Simulation summary

Calculations on the gas-phase dissociation SiHMe2Cl⁺ → SiHMe2⁺ + Cl with ωB97M-V//ωB97X-D3(BJ) (remark: not checked against measurements) yield a dissociation energy at 0 K of 1.51 eV.
With ωB97M-V//ωB97X-D3(BJ), we obtain for the gas-phase dissociation MoCl2Br⁻ → MoClBr⁻ + Cl (remark: not checked against measurements) a dissociation energy at 0 K of 4.05 eV.
With ωB97M-V//ωB97X-D3(BJ), we obtain for C₆H₆ neutral loss (W(C₆H₆)(CO)₃⁻ → W(CO)₃⁻, gas phase) (remark: not checked against measurements) a dissociation energy at 0 K of 2.03 eV.
With ωB97M-V//ωB97X-D3(BJ), we obtain for the dissociation of gas-phase NiClBr⁺ into NiBr⁺ and Cl (remark: not checked against measurements; a ground state's spin is unsure) a dissociation energy at 0 K of 1.91 eV.
With ωB97M-V//ωB97X-D3(BJ), we obtain for elimination of a neutral Cl atom from gaseous SiCl₂(PH₃)⁻ (a loosely bound anionic complex) to form SiCl(PH₃)⁻ (remark: not checked against measurements; a ground state's spin is unsure) a dissociation energy at 0 K of 4.40 eV.
Calculations on the gas-phase dissociation c-C4F7⁻ → c-C4F6 + F⁻ (parent molecule: heptafluorocyclobutyl radical) with ωB97M-V//ωB97X-D3(BJ) (remark: not checked against measurements) yield a dissociation energy at 0 K of 2.06 eV.
With ωB97M-V//ωB97X-D3(BJ), we obtain for the gas-phase dissociation TaEtCl2⁻ → TaEtCl⁻ + Cl (remark: not checked against measurements; a ground state's spin is unsure) a dissociation energy at 0 K of 5.02 eV.
With ωB97M-V//ωB97X-D3(BJ), we obtain for the gas-phase dissociation Si(OH)(OMe)2⁻ → Si(OH)(OMe) + OCH3⁻ (remark: not checked against measurements) a dissociation energy at 0 K of 2.68 eV.
With ωB97M-V//ωB97X-D3(BJ), we obtain for the gas-phase dissociation of the weakly bound complex SnCl₂(C₂H₄)⁻ into SnCl(C₂H₄) and Cl⁻ (remark: not checked against measurements) a dissociation energy at 0 K of 1.61 eV.
Calculations on the gas-phase dissociation TaCl(OH)⁻ → Ta(OH) + Cl⁻ with ωB97M-V//ωB97X-D3(BJ) (remark: not checked against measurements; a ground state's spin is unsure) yield a dissociation energy at 0 K of 2.67 eV.
Calculations on the gas-phase dissociation Ta(NEt)Cl3⁺ → Ta(NEt)Cl2 + Cl⁺ with ωB97M-V//ωB97X-D3(BJ) (remark: not checked against measurements) yield a dissociation energy at 0 K of 8.66 eV.
Calculations on the gas-phase dissociation C4F10⁺ → C2F5⁺ + C2F5 (parent molecule: decafluorobutane) with ωB97M-V//ωB97X-D3(BJ) (remark: not checked against measurements) yield a dissociation energy at 0 K of 0.89 eV.
With ωB97M-V//ωB97X-D3(BJ), we obtain for the gas-phase dissociation CoFCl2⁺ (rearranged) → CoFCl + Cl⁺ (remark: not checked against measurements) a dissociation energy at 0 K of 4.11 eV.
With ωB97M-V//ωB97X-D3(BJ), we obtain for the gas-phase dissociation MoCl3(NCMe)2⁺ → MoCl2(NCMe)2 + Cl⁺ (NCMe: acetonitrile) (remark: not checked against measurements) a dissociation energy at 0 K of 10.28 eV.
With ωB97M-V//ωB97X-D3(BJ), we obtain for the gas-phase dissociation RhCl(CO)2⁺ → Rh(CO)2⁺ + Cl (remark: not checked against measurements; a ground state's spin is unsure) a dissociation energy at 0 K of 2.17 eV.
Calculations on the gas-phase dissociation SiF3(NH3)⁺ → SiF2(NH3)⁺ + F with ωB97M-V//ωB97X-D3(BJ) (remark: not checked against measurements) yield a dissociation energy at 0 K of 6.81 eV.